[TASK on r2SCAN geometries] AlN:Pb (P63mc, [Pb] = 1.3×10²¹ cm⁻³, 2.78% of Al sites), neutral dopants in a periodic supercell, undoped r2SCAN lattice parameters, without SOC (remark: not checked against measurements): computed mean energy of the minority-spin Pb s level in the gap (above the valence band edge) = 3.66 eV, computed bottom of the minority-spin Pb s level in the gap (above the valence band edge) = 3.49 eV, computed top of the minority-spin Pb s level in the gap (above the valence band edge) = 3.75 eV, filling of the minority-spin Pb s level in the gap = 0.0 %, share on Pb of the minority-spin Pb s level in the gap = 36 %